Computed values

## AgLiCdO2 [C2/m], on the lattice of NaLiCdO2
LDA results
remark: doubtful: the gap is so narrow that the bands may be crossed or inverted
calculated min. direct gap: 0.102 eV

## Ta<sub>2</sub>V<sub>2</sub>CN [P3m1, No. 156], in the unit cell of Ta<sub>2</sub>Nb<sub>2</sub>CN
r2SCAN results
electron-phonon resistivity at 300 K: 43.6 μΩ-cm

## Ti<sub>7</sub>MnGe<sub>4</sub> [C2/m, No. 12], +0.8% (001) biaxial strain
LDA results
electronic DOS in a window of about ±0.4 eV centered on the Fermi energy: 0.739 states/eV per atom

## Cd<sub>3</sub>STe<sub>2</sub> [Imm2, No. 44]
r2SCAN results
heat of formation: -0.63 eV/atom

## ZrPt<sub>2</sub>Se<sub>4</sub>Te<sub>2</sub> [P3m1, No. 156]
r²SCAN+D3(BJ) results
remark: without LO-TO splitting
highest phonon wavenumber at q = 0 (without LO–TO splitting): 250 1/cm

## Hf6NiGa2 [P-62m]
HSE12s results
calculated band gap: 0.00 eV

## CaFe<sub>2</sub>Si<sub>2</sub> [I4/mmm, No. 139], uniaxial strain ∥ [100]: -2%
HSE06 results
remark: doubtful
lowest zone-centre optic mode frequency (negative when imaginary): 140.6 1/cm

## LaPd<sub>2</sub>Ga [R-3m, No. 166], in the unit cell of LaNi<sub>2</sub>Ga
PBEsol results
remark: without LO-TO splitting
highest phonon wavenumber at q = 0 (without LO–TO splitting): 258 1/cm

## ScTaO<sub>4</sub> [Cmmm, No. 65]
MACE-MPA-0 (machine-learned potential) results
V/N: 12.2 Å^3/atom

## CeNiGe<sub>3</sub> [Fmm2, No. 42]
PBEsol+SOC results
electronic DOS in a window of about ±0.4 eV centered on the Fermi energy: 1.770 states/eV per atom
largest atomic spin magnetic moment: 0.509 μB
maximum absolute local orbital moment: 0.492 μB

## LiCuGa<sub>2</sub>SeS<sub>3</sub> [Cm, No. 8]
r²SCAN+D3(BJ)-ATM results
remark: doubtful
hole effective mass (harmonic mean over directions): 0.662 m0

## Ga<sub>4</sub>AlBN<sub>2</sub>As<sub>4</sub> [Cm, No. 8]
PBEsol results
B<sub>0</sub>: 94 GPa